Ba4Sn2Bi5 in P-1, neutral Sn vacancy, 33-atom cell, from the pure elements; BLYP (remark: doubtful: it includes the strain energy of another functional's geometry); formation enthalpy -0.45 eV
(010)-oriented CdInBr3 surface in Pnma, orthorhombic, 8.1 Å film; DFT-HSE06; theoretical energy band gap 3.81 eV
ordered Rb0.6Li0.4I in Immm, orthorhombic; HISS; theoretical minimum direct energy gap 4.818 eV; m_h* (harmonic average over directions) 0.954 m_e
CrB-type nickel monoboride; DFT-PBEsol; electronic DOS in a window of about ±0.2 eV centered on the Fermi energy 0.284 states/eV per atom; average Fermi velocity 4.798 10⁵ m/s
GdFeO3-type lanthanum titanium trioxide; PBEsol+DMFT; long-time d-shell moment in the paramagnet (maximum over sites) 0.418 μB; maximum instantaneous local moment of a d shell 1.348 μB; quasiparticle mass renormalisation 1.791
MoTa2Ti6 in P-3, trigonal; DFT-PBEsol; electronic DOS in a window of about ±0.2 eV centered on the Fermi energy 1.115 states/eV per atom; Hill shear modulus 42.35 GPa; Hill Young's modulus E_H 115.6 GPa; elastic stiffness coefficient c11 203.8 GPa; elastic stiffness coefficient c12 124.7 GPa; elastic stiffness coefficient c13 91.96 GPa
AlCoMn2 in F-43m, cubic, substitutional Pb on the Al site (PbAl), 1 in 8; HSEsol (remark: doubtful: the moment doesn't fit the electron count, so bands are partly filled on this k-mesh); theoretical electronic gap between occupied and empty levels 0.000 eV; net magnetic moment of the simulation cell (spin only) 65.75 μB; largest on-site spin moment 3.770 μB
(100)-oriented Hg2MgSe3 surface in Imm2, orthorhombic, 4.3 Å film; DFT-PBEsol; theoretical energy band gap 1.64 eV
PtSn3S6Se2 in P3m1, trigonal, substitutional Sb on the Se site (SbSe) (next to 3 Pt), 1 in 6; r2SCAN+D3(BJ) (remark: doubtful); net magnetic moment of the simulation cell (spin only) 0.125 μB; largest on-site spin moment 0.021 μB
Hf4NbC2N3 in Cm, (010) surface, 6.8 Å film; DFT-r2SCAN; γ_surf 1.68 J/m2
FeLa2LiO6 in R-3, rhombohedral, substitutional Pt on the Li site (PtLi), 1 in 4; PBEsol+SOC (remark: not the ground state; doubtful: the moment doesn't fit the electron count, so bands are partly filled on this k-mesh); net magnetic moment of the simulation cell (spin only) 14.57 μB; largest on-site spin moment 3.028 μB; magnitude of the largest atomic orbital magnetic moment 0.018 μB
AgLaOSe in P4/nmm, tetragonal, neutral missing Ag atom (VAg), 32-atom cell, from the pure elements; DFT-PBEsol; formation enthalpy 0.58 eV
Ga3AlAs2Sb2 in C2, Sn substituting for Ga (site 2 of 2), 1 in 12; r2SCAN+rVV10+SOC (remark: doubtful: it includes the strain energy of another functional's geometry); substitutional energy 1.32 eV
Sc6GeTe5 in C2/m, (010) surface, 12.2 Å film; SOGGA; electronic DOS in a window of about ±0.2 eV centered on the Fermi energy 0.737 states/eV per atom
PbSnSe2 in P-1, neutral Pb vacancy (site 1 of 2), 24-atom cell; DFT-PBEsol; average outward displacement of the defect's nearest neighbors 0.041 Å; largest displacement magnitude among host-lattice atoms 0.120 Å
InSb5Te9 in Cm, monoclinic; HISS; theoretical energy band gap 0.31 eV
(100)-oriented NiAg2Sr2O2Se2 surface in I4/mmm, tetragonal, 5.9 Å film; DFT-r2SCAN; electronic DOS in a window of about ±0.2 eV centered on the Fermi energy 0.196 states/eV per atom; spin polarisation in the vicinity of the Fermi level -37.04 %; largest on-site spin moment 1.603 μB
scandium(III) sulfide in Fddd, orthorhombic, substitutional Nb on the Sc site (NbSc) (site 1 of 2), 1 in 16; PBEsol+DMFT; long-time d-shell moment in the paramagnet (maximum over sites) 1.452 μB; maximum instantaneous local moment of a d shell 2.040 μB
SrRuGe3 in I4mm; r2SCAN+SOC; volume 20.3 Å3/atom
Zn2HgS3, (11-20) slab, about 8 Å thick (on the ordered crystal's own axes); HSEsol; theoretical minimum direct energy gap 2.648 eV
Ga2InAsSb2 in Cm, monoclinic; DFT-HSE06; theoretical minimum direct energy gap 0.346 eV
(001)-oriented WV2Si6 surface in C222, orthorhombic, 12.7 Å film; r2SCAN+rVV10 (remark: doubtful: it includes the strain energy of another functional's geometry); γ_surf 2.38 J/m2
PdAgF6 in P-1, O substituting for F (site 1 of 6), 1 in 36; HISS (remark: doubtful: the average over energy may be far from the value at the Fermi level itself, and can even change the other way); electronic DOS in a window of about ±0.4 eV centered on the Fermi energy 0.282 states/eV per atom
MnNiGe in Cmcm; DFT-HSE06; electronic DOS in a window of about ±0.4 eV centered on the Fermi energy 0.297 states/eV per atom; spin polarisation in the vicinity of the Fermi level -20.88 %; largest on-site spin moment 3.971 μB